{"compound": "GeSiO4", "space_group": "Cmmm", "method": "G₀W₀@r2SCAN (with r2SCAN's spin-orbit coupling added)", "smallest direct bandgap in single-shot GW (G₀W₀) with spin–orbit effects [eV]": 6.34, "calculated energy difference between the lowest direct and fundamental quasiparticle gaps (G₀W₀ including spin–orbit coupling) [eV]": 0.00}
{"compound": "tetragonal K₂Cd₆Te₇", "space_group": "P4₂nm, #102", "method": "r2SCAN+rVV10", "shear modulus μ [GPa]": 6, "E [GPa]": 18}
{"compound": "orthorhombic LiTi₃N₄", "space_group": "Cmmm, #65", "method": "a learned potential, at 300 K with vibrations, on a structure that the potential relaxed and DFT didn't", "finite-temperature volume V at 300 K (MLIP, vibrations included) [Å^3/atom]": 9.31}
{"compound": "rhombohedral Mo₃S₃Br", "space_group": "R-3, #148", "system": "(2-1-13) slab", "method": "r2SCAN+rVV10", "surface energy γ [J m⁻²]": 0.7}
{"compound": "rhombohedral Sb₅Te₁₁", "space_group": "R-3m, #166", "system": "element: Te", "method": "r2SCAN, initial state alone", "mean initial-state EB(Te 3d5/2) [eV]": 572.24, "range of initial-state Te 3d5/2 binding energies across sites [eV]": 1.89}
{"compound": "cubic Sr₆Mg₂₃Bi", "space_group": "Fm-3m, #225", "method": "a learned potential, at 300 K with vibrations, on a structure that the potential relaxed and DFT didn't", "finite-temperature volume V at 300 K (MLIP, vibrations included) [Å^3/atom]": 28.68}
{"compound": "cubic Mg₇Sn₂Sb₂", "space_group": "Fd-3m, #227", "system": "temperature: 300, bands: hse06, carriers: electrons, doping: 19", "method": "strained cells' levels (r2SCAN, without spin-orbit coupling)", "conduction-band deformation potential [eV]": 3.0}
{"compound": "cubic Hf₇TiO₁₆", "space_group": "F-43m, #216", "method": "GGA-PBEsol", "volumetric mass density [g cm⁻³]": 9.99, "formation energy ΔEcp relative to the most competing phases [meV atom⁻¹]": 49}
{"compound": "rhombohedral MgZnAsI", "space_group": "R-3m, #166", "system": "temperature: 300", "method": "r2SCAN+rVV10", "c-axis lattice thermal conductivity at 300 K from the Boltzmann transport equation with r2SCAN [W/m·K]": 0.68}
{"compound": "ScWN3", "space_group": "R3c", "method": "at 0 K, r2SCAN", "max. clamped EO coefficient rij [pm/V]": 14.05, "maximum clamped n³r/ε (ε along the applied field) [pm/V]": 16.23, "maximum clamped electro-optic figure of merit n³r [pm/V]": 442.2}
{"compound": "tetragonal BeSiP₂", "space_group": "P-4m2, #115", "method": "r²SCAN", "magnetization M [μB/atom]": 0.0}
{"compound": "rhombohedral PtTe₃", "space_group": "R-3m, #166", "method": "r2SCAN+rVV10, for the best-conducting or the mean polarisation", "remark": "above a zero of ε1 at 6.61 eV that is too damped to count", "lowest plasmon energy (best-conducting or mean polarization) [eV]": 18.62}
{"compound": "Ba4NiO5", "space_group": "P4/nmm", "method": "r²SCAN", "volumetric mass density [g cm⁻³]": 6.12, "formation energy ΔEcp relative to the most competing phases [meV atom⁻¹]": 41, "atomisation energy per atom [eV/atom]": 5.14}
{"compound": "Na4ScAs", "space_group": "I4/mmm", "system": "(114) surface", "method": "r²SCAN", "surface energy γ [J m⁻²]": 0.3}
{"compound": "rhombohedral Al₄Ge", "space_group": "R-3m, #166", "method": "r²SCAN", "shear modulus μ [GPa]": 21, "E [GPa]": 58}
{"compound": "Cs2RbBaBi4O12", "space_group": "P4/mmm", "method": "r2SCAN+rVV10", "formation energy [eV/atom]": -1.5}